DFT results

r2SCAN+rVV10 gives the band of the symmetric N-H stretch of hydrogen-bonded NH2 bonded to Si (one mode per cell) at the reacting site before the step N-MoF5* + NH3 → N-MoF4(NH2)* + HF (earlier: MoF6 binds at N-H and loses F as HF; one surface proton had also moved) on β-Si3N4(0001) with 6.0 NH2/nm² and 6.0 NH/nm² (supercell cross-section 1.5 nm²) a hydrogen-bonding distance H···F/N of 2.38 Å.
harmonic transition-state theory on RPBE//rev-vdW-DF2 predicts that dissociation of adsorbed Si3H8 into SiH3SiH2SiH2* and H* on the Ru/Si-terminated (110) surface of CsCl-type RuSi at an O precoverage of 12.3 nm⁻² (cell cross-section 0.97 nm^2) (remark: the layer has a lower arrangement that the search missed; the surface itself rearranges; counts from the reactant's rearranged layer; the search may have missed a lower arrangement of the layer; may include a further rebuilding of the surface; any barrier to entering the layer is left out) has a log10 of the reactive sticking probability at 300 °C, assuming no blocking by the layer of -18.2.
r2SCAN predicts that a regular Si-O bond near the interface of SiO2 on 4H-SiC(11-20) (0.2 Å into the 4H-SiC from interface 1, total charge 0, reaction: Si-O + H2 → Si-H + H-O) (remark: one path at one site in one model; only H's modes are counted, with one too many at the saddle; not checked against measurements) has a ZPE(TS) − ZPE(initial state), H isotope of 0.218 eV, a zero-point vibrational energy (ZPVE) correction to the forward barrier height, deuterium case of 0.154 eV, a zero-point correction to the reverse barrier with hydrogen of 0.025 eV, a change in reverse barrier height due to zero-point energy, D case of 0.018 eV, a reaction ZPE change, products minus reactants, with ¹H of 0.193 eV and a zero-point energy contribution to ΔE of reaction, with deuterium of 0.137 eV.
LAK on r2SCAN geometries predicts that a Ga atom (bonded to 4 O; to 5 O without the defect; 3.08 Å from the defect) at interstitial H (charge +1; as a hydroxyl; nearest metals Zn at 2.4 Å, Ga at 2.4 Å, In at 2.4 Å, Zn at 2.6 Å and In at 2.7 Å) in amorphous In-Ga-Zn oxide (In:Ga:Zn = 2:1:3) (remark: such values missed their lab check; a learned potential made the glass; includes a lasting rearrangement of the glass) has a ⁷¹Ga quadrupole coupling constant (C_Q) of 15.2 MHz.
LAK on r2SCAN geometries predicts that an In atom (bonded to 4 O; 3.63 Å from the defect) at an O vacancy holding one H (charge -1; as H on metal; the missing O was bonded to 4 In; nearest metals In at 1.7 Å, In at 2.4 Å, In at 2.5 Å, In at 2.5 Å and Zn at 2.8 Å) in amorphous In-Zn-O with In:Zn = 2:1 (remark: such values missed their lab check, which had only other elements; a learned potential made the glass; it may ionize in a larger cell; metals trap two of the electrons, and in HSE06 such forms are almost never as stable as charge +1; includes a lasting rearrangement of the glass) has a QCC C_Q for In-115 of 299 MHz.
r2SCAN predicts that a Ga atom (bonded to 4 O; 3.55 Å from the defect) at an O vacancy (charge +2; the missing O was bonded to 2 In and 1 Zn; nearest metals In at 2.2 Å, In at 2.3 Å, Zn at 2.5 Å, Zn at 2.9 Å and Ga at 3.5 Å) in amorphous In-Ga-Zn oxide (In:Ga:Zn = 2:1:2) (remark: such values missed their lab check; a learned potential made the glass) has a ⁷¹Ga quadrupole coupling constant (C_Q) of -19.0 MHz and an EFG asymmetry parameter η of 0.86.
rev-vdW-DF2 + harmonic transition-state theory predicts that F diffusing outward at the Mo(100) surface (1.3 F/nm², subsurface (≤ 2.15 Å deep) → surface, most stable site of each) (remark: not checked against measurements) has a rate constant at 200 °C expressed as log₁₀(k/s⁻¹) of 8.8, a rate constant at 300 °C expressed as log₁₀(k/s⁻¹) of 9.4 and a rate constant at 400 °C expressed as log₁₀(k/s⁻¹) of 9.8.
r2SCAN gives an O atom (bonded to 3 Ga at 1.85 to 1.95 Å) in amorphous In-Ga-O with In:Ga = 1:5 (quenched sample no. 3, free of defects) (remark: such values missed their lab check; a learned potential made the glass) a C_Q (e²qQ/h) of ¹⁷O of 7.27 MHz and an EFG asymmetry parameter η of 0.39.
HSE06 on r2SCAN geometries gives an O atom (bonded to 4 Zn; 3.49 Å from the defect) at an O vacancy holding one H (charge +1; as H on metal; the missing O was bonded to 1 In and 3 Zn; nearest metals Zn at 1.9 Å, Zn at 1.9 Å, In at 2.4 Å, Zn at 2.8 Å and In at 3.0 Å) in amorphous In-Zn oxide (In:Zn = 1:2) (remark: such values missed their lab check; a learned potential made the glass; includes a lasting rearrangement of the glass) a C_Q (e²qQ/h) of ¹⁷O of -1.69 MHz.
r2SCAN with HSE06 band edges + a hydrogenic model with r2SCAN's band mass gives interstitial Mg in Ga7AlAs8 (space group F-43m) (an ordered alloy) (remark: a lower state may be missing; spin-orbit coupling matters here, and is left out) a double donor level (2+/+) above Ev of 1.46 eV, a double donor level (2+/+) below Ec of 0.03 eV, a donor level (+/0) above Ev of 1.48 eV and a donor level (+/0) below Ec of 0.01 eV.
rev-vdW-DF2 predicts that Ir(EtCp)(chd) adsorbed on Ir(100) (chd: 1,3-cyclohexadiene) (remark: an adsorbed state has a lower form, perhaps behind a barrier) has a change in zero-point vibrational energy (ZPVE) upon adsorption of -0.04 eV, a net adsorbate charge (Bader partitioning of the electron density) of 0.27 e, a ΔΦ (after minus before adsorption) at one adsorbate per 1.86 nm² of -1.39 eV and a highest adsorbate normal-mode frequency (harmonic approximation) of 3130 cm-1.
harmonic transition-state theory on r2SCAN+rVV10//rev-vdW-DF2 predicts that dissociation of adsorbed N2H4 into 2 adsorbed NH2 on Ru(10-15) at an O precoverage of 8.9 nm⁻² (cell cross-section 1.35 nm^2) (remark: the same calculation in rev-vdW-DF2 missed its lab check on clean surfaces' barriers; the layer rearranges into a higher form than its reference, and a lower one may exist; the search may have missed a lower arrangement of the layer; any barrier to entering the layer is left out) has a log10 of the reactive sticking probability at 300 °C, assuming no blocking by the layer of 0.0.
rev-vdW-DF2 predicts that the band of the skeletal bend at N bonded to two C and Si (mixed with the rock of CH3 bonded to C; one mode per cell) at the reacting site after the step O-SiMe3* + SiH2(NEt2)2 → O-SiH2(NEt2)* + SiMe3(NEt2) (earlier: SiMe3(NMe2) binds at O-H and loses NMe2 as HNMe2) on α-cristobalite SiO2(101) with 4.9 single silanols per nm² (1.6 nm² cell) (remark: such values missed their lab check in r2SCAN+rVV10; the product may have lower forms; less sure, as it couples to atoms that were held) has a wave number (harmonic) of 489 cm-1.
r2SCAN on HSE06 geometries gives Ca_Zr–Ta_Zr in monoclinic ZrO2 (space group P2_1/c, monoclinic) (charge -2, spin 1/2, about C1 symmetry, nucleus: Zr with 7 O at 2.06 to 2.27 Å, 3.43 Å from the atom with the most spin) (remark: not checked against measurements) an e²qQ/h (⁹¹Zr) of -23.1 MHz.
r2SCAN gives Zr on Y's site in cubic Y2O3 (space group Ia-3) (on the Y site with 6 O neighbours at a mean 2.28 Å, net spin 1 μB at charge 0 and 0 μB at charge -1, in a metastable form at charge -1) a mass-weighted lattice relaxation ΔQ between the 0 and -1 charge states of 2.56 amu^½ Å and a largest atom displacement on changing charge state, 0/-1 of 0.12 Å.
r2SCAN on r2SCAN+rVV10 geometries predicts that a C atom (in C9H17N2Zr; bonded to 3 H and N; one of 4 alike) of reacted ZrCp(NMe2)3 (split into C9H17N2Zr (on Si and Ti) and C2H6N (on Ti)) on clean C54-TiSi2(001) (at a coverage of 0.64/nm²) (remark: the thin slab distorts; the surface is metastable, as it has a lower form; other products may be lower) has an initial-state Bader charge of C (no core hole) of 0.29 e, a final-state partial charge on C from Bader analysis, including the charge of the core hole of -0.82 e, an increase in the adsorbate's Bader electron population with the core hole (an overestimate of the charge transfer) of 0.51 and a max–min spread in initial-state C 1s chemical shifts among like atoms of 0.28 eV.
DD-r2SCAN gives C_O–Ti_Hf in ordered Hf0.5Zr0.5O2 (space group Pc, monoclinic) (atomically ordered alloy, global-minimum geometry for each charge state q) (remark: not checked against measurements) a relaxation volume of the defect with charge -2, electron chemical potential at the VBM of 4.3 Å3, a charge-state -2 relaxation volume, Fermi level pinned to the conduction band edge of 0.0 Å3, a ∂E^f/∂ε_biax, (001) plane, tensile ε > 0, q = -2, EF = VBM of -46 meV/% and a first derivative of the defect formation energy with respect to tensile strain, [100] uniaxial stress, q = -2, Fermi level pinned at the top of the valence band of 25 meV/%.
PBEsol on r2SCAN+rVV10 geometries predicts that the short-circuited Rh/o-Hf0.5Zr0.5O2/Rh heterostructure (polar Pca2_1 phase, all layers (111)-oriented) (6 cation planes thick, ordered alloy, fcc Rh strained to fit the film, abrupt single-domain model, polarization counted from cubic fluorite, with 1/2 O added and 1/2 H added for each outermost cation at its top interface, polarized toward the top interface) (remark: not checked against measurements) has a normal component of the electric field within the film (negative if directed against the polarisation) of 2.5 MV/cm.
r2SCAN gives a Ga atom (bonded to 4 O; 3.96 Å from the defect) at an O vacancy (charge +2; the missing O was bonded to 4 Zn; nearest metals Zn at 2.2 Å, Zn at 2.5 Å, Zn at 2.6 Å, Ga at 3.3 Å and Ga at 3.6 Å) in a-InGaZnO (In:Ga:Zn = 1:1:2) (remark: not checked against measurements; a learned potential made the glass; without the cell's charged background, about 0.2 eV higher per unit of positive charge; with the core hole its sign may differ) a Ga 1s BE shift (initial state only) vs. mean Ga BE of the defect-free film of 0.06 eV and an initial-state gallium 1s core-electron binding energy minus that of the same atom without the defect of -0.04 eV.
r2SCAN+rVV10 predicts that the removal of one surface atom as SiF2(g) on Br-capped Si(100)-(2×1) dimer surface, one Br per dimer atom, after F substitution of 6.8 Br per square nanometre (1.18 nm^2 surface supercell) (remark: not checked against measurements; an upper bound) has a removal energy of the most easily removed site found, with surface species providing any ligands of 4.92 eV.
r2SCAN on HSE06 geometries gives B_C–Mg_Si in 4H-SiC (space group P6_3mc, hexagonal) (4H polytype, charge 0, spin 1/2, on the hexagonal site of Si and the quasi-cubic site of C, about C1 symmetry, nucleus: Si with 4 C at 1.86 to 1.89 Å, 1.86 Å from the atom with the most spin, the lower in isotropic coupling's size of 2 such) (remark: this charge is never the stable one) a Voronoi spin population of the atom of 0.000 electrons.
r2SCAN ΔSCF on r2SCAN+rVV10 geometries predicts that a surface F atom (bonded to 2 Hf; 0.3 Å below the adsorbate-free surface's top heavy atom; one of 2 alike) beside intact adsorbed MgCp2 on fluorinated (-111) face of monoclinic-phase HfO2 carrying 18.3 fluorine atoms per square nanometer (at a coverage of 0.76/nm²) (remark: its lab check passed, but had no case like this; the surface is metastable, as it has a lower form; partly dissociated, with a bond stretched by over 18%; a bond of the surface opens) has a F 1s core-level binding energy (CLBE, from the surface's pre-adsorption vacuum level, aligned to one measured peak) of 692.09 eV.
RPBE//rev-vdW-DF2 gives the surface reaction of acac ligands with adsorbed H2O to adsorbed Hacac and OH on Cu(111) (Hacac: acetylacetone (enol), acac: acetylacetonate) (remark: a lower minimum lies just before the saddle) an energy barrier measured from the isolated adsorbed reactants of 0.20 eV.
RPBE predicts that a single Co adatom on Co(0001) with Sb in a quarter of its top layer (remark: the adatom is metastable, as it's lower once it enters or rearranges the surface; the added element's arrangement is assumed) has a d(ad–Co), shortest, most stable site of 2.31 Å, a vertical adatom height in the most favourable adsorption site, referenced to the clean surface's outermost atom of 0.79 Å, a Bader charge at the lowest-energy site of 0.08 e and an absolute Hirshfeld spin moment of the adatom at its most stable site of 1.97 Bohr magnetons.
TASK predicts that a regular Si atom (as a self-trapping site) near the interface of amorphous HfO2 on amorphous SiO2 (2.9 Å from interface 1 in a-SiO2, coordinated by 4 O) (remark: one site in one model; a nearby site is lower; not converged with the cell's size; the same calculation in HSE06 missed its lab check) has a U_eff (q = -1) of -0.18 eV.
ωB97M-V/SMD//B3LYP-D4 predicts that the aqueous cleavage of the Si-Si bond of SiF2-Si on an edge of a ten-atom silicon cage capped with H, as on a (100) face (a cluster model of silicon), by water (helped by H3PO4) (3 additional explicit waters, etchant concentration 1 mol/L, associative mechanism, alternative to the lowest-energy path located) (remark: this method missed its lab check) has a Gibbs energy of activation at 25 °C taken as the largest increase from the reactants or any preceding minimum of 79.4 kJ/mol.
RPBE//rev-vdW-DF2 gives Al-terminated θ-CuAl2(001) precovered with 2.2 dmap per nm², with AlH(CH3) adsorbed (1.83 nm² cell, dmap: 1-dimethylamino-2-propoxide) (remark: the same calculation in rev-vdW-DF2 missed its lab check on clean surfaces; the surface itself rearranges; the clean surface's cell may differ in width) a coverage-induced change in adsorption energy from the clean surface (positive if weaker) of 0.26 eV.
r2SCAN + T-matrix and Boltzmann transport gives the point defect C_O in zincite (ZnO) (orientationally averaged, +4 charge state, C displaced on relaxation into an interstitial–vacancy-like pair, without phonon–carrier scattering) (remark: this method missed its lab check on dopants that give free carriers; the defect's scattering is probably a little low; rough, as an atom is too loosely held to be harmonic) a phonon thermal conductivity at 300 K and a defect density of 1 × 10¹⁷ cm⁻³ of 47.8 W m-1 K-1, a kL (300 K, defect conc. 1e18 cm⁻³) of 45.2 W m-1 K-1, a phonon contribution to the thermal conductivity at 300 K with 1 × 10¹⁹ defects per cm³ of 33.0 W m-1 K-1 and a kph (300 K, defect conc. 1e20 cm⁻³) of 13.5 W m-1 K-1.
rev-vdW-DF2 gives the surface reaction MoF6(ads) + SiH3(ads) → MoF5(ads) + SiH3F(ads) on Si-terminated Mo5Si3(110) (remark: this method puts whole depositions too far uphill) an energy of reaction with all species adsorbed separately of -1.29 eV.
r2SCAN with HSE06 band edges gives tin-site erbium in ordered inverse spinel Zn2SnO4 (space group No. 91) (using elemental reference phases for the atomic chemical potentials) (remark: the guest's 4f shell is frozen; not checked against measurements) a defect formation enthalpy with the Fermi energy at midgap of -2.69 eV and a most stable charge state with the Fermi level at midgap of -1 e.
r2SCAN gives the point defect Al_N in wurtzite AlN (space group P6_3mc, hexagonal) (total magnetic moment 2 μB for q = +2 and 3 μB for q = +1) (remark: such barriers missed their lab check, and real ones can be far lower) a classical electron trapping barrier from configuration-coordinate potential energy curves, defect charge +2 before capture of 1.22 eV, an activation barrier for capture of an electron at charge +2, Marcus model of 0.54 eV and a hole capture barrier from Marcus theory (initial charge state +1) of 0.24 eV.
HSE06 gives Li_Ga–F_i in wurtzite GaN (space group P6_3mc, hexagonal) (charge -2, spin 1/2, about Cs symmetry, nucleus: F with 1 Li at 1.76 Å, part of the defect, 2.18 Å from the atom with the most spin) (remark: in a test radical the isotropic part was over 25% off the all-electron value) an isotropic ¹⁹F hyperfine coupling constant of 290 MHz and a ¹⁹F dipolar hyperfine coupling T (A∥ = A_iso + 2T) of 166 MHz.